DFT results

According to hybrid DFT (HSE06), PbCd₃Se₄ (Pm-3m) has a density of states within about 0.2 eV of the Fermi level of 0.095 states/eV per atom. At the MS-PBEl level, Zn2GaMg (Pmma) (-1% uniaxial strain along [001]) shows a density of states within about 0.2 eV of the Fermi level of 0.302 states/eV per atom. At the hybrid DFT (HSE06) level, Ga₂Zn₄Y (Cmmm) (under an applied pressure of 5 GPa) shows a density of states within about 0.2 eV of the Fermi level of 0.250 states/eV per atom, a shear modulus (Hill average) of 51.55 GPa, a Young's modulus (Hill average) of 131.6 GPa, a Poisson's ratio (Hill average) of 0.277, a longitudinal speed of sound in a polycrystal of 4.864 km/s and a transverse speed of sound in a polycrystal of 2.703 km/s. According to EV93, Co₃Hf₂Y (P4/mmm) (remark: doubtful) has a density of states within about 0.2 eV of the Fermi level of 0.420 states/eV per atom and a largest spin moment on one atom of 1.007 μB. At the r2SCAN+rVV10 level, Sn₂SiPTe₂ (P-4m2) shows a density of states within about 0.2 eV of the Fermi level of 0.493 states/eV per atom. According to DFT (PBEsol), Mo₄W₂NbTa₂ (C2/m) has a density of states within about 0.2 eV of the Fermi level of 0.437 states/eV per atom. At the DFT (r2SCAN) level, CuPt₆Cr (Fm-3m) (under an applied pressure of 2 GPa) shows a density of states within about 0.2 eV of the Fermi level of 1.134 states/eV per atom, a spin polarisation near the Fermi level of 10.94 % and a largest spin moment on one atom of 2.911 μB. According to hybrid DFT (HSE06), BaIrGa2 (Cmcm) (remark: doubtful) has a density of states within about 0.2 eV of the Fermi level of 0.393 states/eV per atom. According to DFT (PBEsol), AgTiSi₂ (P4/nmm) has a density of states within about 0.2 eV of the Fermi level of 0.463 states/eV per atom, a shear modulus (Hill average) of 74.04 GPa, a Young's modulus (Hill average) of 187.9 GPa, an elastic constant C11 of 221.1 GPa, an elastic constant C12 of 137.6 GPa and an elastic constant C13 of 80.60 GPa. According to hybrid DFT (HSE06), SrZn4Ge3 (P4/mmm) has a density of states within about 0.2 eV of the Fermi level of 0.134 states/eV per atom, a shear modulus (Hill average) of 33.73 GPa, a Young's modulus (Hill average) of 85.86 GPa, an elastic constant C11 of 99.74 GPa, an elastic constant C12 of 41.08 GPa and an elastic constant C13 of 46.32 GPa. According to WC, CuNi₂Ti₃ (P-3m1) has a density of states within about 0.2 eV of the Fermi level of 1.307 states/eV per atom. At the DFT (PBEsol) level, Ti2Ni4ZnAl (P-3m1) (-2.4% uniaxial strain along [1-100]) shows a density of states within about 0.2 eV of the Fermi level of 0.779 states/eV per atom, an energy relative to the unstrained cell of 4.350 meV/atom and a uniaxial stress, positive in tension of -4.532 GPa. According to HISS, Ni₂W (C2/m) has a density of states within about 0.2 eV of the Fermi level of 0.459 states/eV per atom. At the DFT (r2SCAN) level, NbSe₂ (P4₂/mnm) shows a density of states within about 0.2 eV of the Fermi level of 0.548 states/eV per atom. According to BEEF-vdW, HgNb₄C₂As (P-6m2) has a density of states within about 0.2 eV of the Fermi level of 0.348 states/eV per atom. According to DFT (r2SCAN), Co₄TiZrSc₂ (P4/mmm) (biaxial ε∥ = +3.6%, (100) plane) (remark: doubtful) has a density of states within about 0.2 eV of the Fermi level of 0.405 states/eV per atom, a spin polarisation near the Fermi level of 60.33 %, a largest spin moment on one atom of 1.371 μB, an energy relative to the unstrained cell of 27.91 meV/atom and a mean in-plane stress, positive in tension of 7.665 GPa. At the DFT (PBEsol) level, SnCu₆ (R-3m) (biaxial ε∥ = +2.25%, (10-10) plane) shows a density of states within about 0.2 eV of the Fermi level of 0.299 states/eV per atom, an energy relative to the unstrained cell of 2.958 meV/atom and a mean in-plane stress, positive in tension of 1.600 GPa. At the LAK level, C₂Si₃ (Imma) (under an applied pressure of 1.5 GPa) (remark: doubtful) shows a density of states within about 0.2 eV of the Fermi level of 0.168 states/eV per atom. According to DFT (PBEsol), Np2Pt2In (P4/mbm) (remark: not the ground state) has a density of states within about 0.2 eV of the Fermi level of 3.164 states/eV per atom, a spin polarisation near the Fermi level of 81.54 % and a largest spin moment on one atom of 3.289 μB. According to SG4, PbLaN (P4/nmm) has a density of states within about 0.2 eV of the Fermi level of 0.715 states/eV per atom, an elastic constant C11 of 37.35 GPa, an elastic constant C12 of 59.10 GPa, an elastic constant C13 of 27.83 GPa, an elastic constant C33 of 37.34 GPa and an elastic constant C44 of 6.75 GPa. According to r2SCAN+rVV10, Ga₂Se₂Te (R3m) (cell parameters taken from Sb₂Se₂Te) has a density of states within about 0.2 eV of the Fermi level of 0.338 states/eV per atom. At the DFT (PBEsol) level, Pd₂RuFe (P3m1) shows a density of states within about 0.2 eV of the Fermi level of 1.028 states/eV per atom, a mean Fermi velocity of 3.453 10⁵ m/s, a spin polarisation near the Fermi level of 15.29 % and a largest spin moment on one atom of 2.187 μB. At the DFT (PBEsol) level, Pd₆ScSb (P4/mmm) (biaxial ε∥ = -1.2%, (100) plane) shows a density of states within about 0.2 eV of the Fermi level of 0.310 states/eV per atom, an energy relative to the unstrained cell of 4.365 meV/atom and a mean in-plane stress, positive in tension of -3.692 GPa. According to DFT (PBEsol), CoTi (Pm-3m) (biaxial ε∥ = +1%, (110) plane) has a density of states within about 0.2 eV of the Fermi level of 1.143 states/eV per atom, a mean Fermi velocity of 3.195 10⁵ m/s, a spin polarisation near the Fermi level of 11.43 %, a largest spin moment on one atom of 0.760 μB, an energy relative to the unstrained cell of 2.092 meV/atom and a mean in-plane stress, positive in tension of 2.563 GPa. At the HSE12+SOC level, Ga₂NbV₂ (P4/mbm) ([110] axis strained uniaxially by -1.6%) shows a density of states within about 0.2 eV of the Fermi level of 0.330 states/eV per atom. At the LAK level, CrW₃B₄ (Imm2) shows a density of states within about 0.2 eV of the Fermi level of 0.374 states/eV per atom. At the DFT (PBEsol) level, InPt₂ (P6₃/mmc) (under an applied pressure of 15 GPa) shows a density of states within about 0.2 eV of the Fermi level of 0.285 states/eV per atom. According to DFT (PBEsol), NbTi₃C₂N₂ (R-3m) (under an applied pressure of 6 GPa) has a density of states within about 0.2 eV of the Fermi level of 0.355 states/eV per atom. According to hybrid DFT (HSE06), HoCo3Cu2 (P6/mmm) has a density of states within about 0.2 eV of the Fermi level of 0.230 states/eV per atom, a spin polarisation near the Fermi level of 23.82 % and a largest spin moment on one atom of 3.866 μB. At the WC level, BiPbAu (F-43m) shows a density of states within about 0.2 eV of the Fermi level of 0.403 states/eV per atom. At the DFT (r2SCAN) level, Mn₄TiSc (F-43m) (parallel spins) shows a density of states within about 0.2 eV of the Fermi level of 0.564 states/eV per atom, a spin polarisation near the Fermi level of 40.32 % and a largest spin moment on one atom of 1.531 μB. At the DFT (PBEsol) level, GaInCd₂Ag₂ (Pm) (biaxial ε∥ = +2.4%, (001) plane) shows a density of states within about 0.2 eV of the Fermi level of 0.325 states/eV per atom, an energy relative to the unstrained cell of 6.161 meV/atom and a mean in-plane stress, positive in tension of 2.067 GPa.